Calculated properties

## InGaAl2N4 [P3m1, trigonal], (11-20)-oriented surface, 8.1 Å thick film
PET-MAD-S 1.6 (machine-learned potential) results
E_surf: 1.7 J/m^2

## ScInAlN3 [P3m1, trigonal], (11-20)-oriented surface, 9.4 Å thick film
SevenNet-0+D3(BJ) (machine-learned potential) results
E_surf: 2.0 J/m^2

## baddeleyite (zirconia), (010)-oriented surface, 10.5 Å thick film
LDA results
remark: doubtful: it includes the strain energy of another functional's geometry
E_surf: 2.6 J/m^2
experimental value: ZrO2 (monoclinic, P21/c): mean surface energy 3.4 J/m² (surface enthalpy, anhydrous surface, averaged over facets, calorimetry on nanoparticles)

## GaAlNAs [P3m1, trigonal], (11-20)-oriented surface, 3.6 Å thick film
PET-OMat-S (machine-learned potential) results
E_surf: 0.1 J/m^2

## Ni2GaAs [Pmc21, orthorhombic], (010)-oriented surface, 17.4 Å thick film
PBEsol results
remark: doubtful: it includes the strain energy of another functional's geometry
E_surf: 1.7 J/m^2

## MgZnO2 [P3m1, trigonal], (11-20)-oriented surface, 6.6 Å thick film
r2SCAN results
E_surf: 1.3 J/m^2

## CdHgS2 [Pmn21, orthorhombic], (100)-oriented surface, 12.7 Å thick film
PBE+D3(BJ) results
remark: doubtful: it includes the strain energy of another functional's geometry
E_surf: 0.4 J/m^2

## PbSiGe2 [P3m1, trigonal], (11-20)-oriented surface, 8.3 Å thick film
PBEsol results
E_surf: 0.6 J/m^2

## In3Al2GaN6 [Cm, monoclinic], (010)-oriented surface, 10.0 Å thick film
r2SCAN results
E_surf: 1.6 J/m^2

## IrNiSi2 [Pmn21], (100) surface, 7.0 Å film
PBE results
E_surf: 2.0 J/m^2

## PtCu [P-6m2], (11-20) surface, 5.5 Å film
PBE results
E_surf: 1.8 J/m^2

## La2YLuO6 [P3m1], (11-20) surface, 7.6 Å film
PBEsol results
remark: doubtful: it includes the strain energy of another functional's geometry
E_surf: 1.1 J/m^2

## CeCo2Si2 [I4/mmm, tetragonal], (100)-oriented surface, 3.9 Å thick film
r2SCAN+rVV10 results
E_surf: 2.1 J/m^2

## Ga2NAs [R3m, rhombohedral], (11-20)-oriented surface, 5.4 Å thick film
PBE results
E_surf: 0.4 J/m^2

## Ir5CoAl6 [Cmmm, orthorhombic], (010)-oriented surface, 12.7 Å thick film
LDA results
remark: doubtful: it includes the strain energy of another functional's geometry
E_surf: 2.4 J/m^2

## AgAu [P4/mmm, tetragonal], (101)-oriented surface, 14.1 Å thick film
PBEsol results
E_surf: 1.0 J/m^2

## A-type gadolinium oxide, (0001)-oriented surface, 11.5 Å thick film
rigid-ion Morse (force field) results
E_surf: 0.6 J/m^2

## GaAl3PAs3 [Cm, monoclinic], (010)-oriented surface, 6.0 Å thick film
SCAN results
remark: doubtful: it includes the strain energy of another functional's geometry
E_surf: 0.9 J/m^2

## α-strontium disilicide, (001)-oriented surface, 8.2 Å thick film
PBE results
E_surf: 0.8 J/m^2

## Ta2WMo2 [Cm, monoclinic], (010)-oriented surface, 6.8 Å thick film
PET-OMat-S (machine-learned potential) results
E_surf: 2.8 J/m^2

## InGa4P5 [R3m, rhombohedral], (11-20)-oriented surface, 7.8 Å thick film
PBEsol results
E_surf: 0.8 J/m^2

## Zr2CN [R-3m, rhombohedral], (11-20)-oriented surface, 6.5 Å thick film
MACE-MPA-0 (machine-learned potential) results
E_surf: 2.8 J/m^2

## magnesium plumbide [P-3m1, trigonal], (10-10)-oriented surface, 11.7 Å thick film
PET-MAD-S 1.6 (machine-learned potential) results
E_surf: 0.5 J/m^2

## CoAg [P-6m2, hexagonal], (11-20)-oriented surface, 5.3 Å thick film
PBEsol results
E_surf: 1.3 J/m^2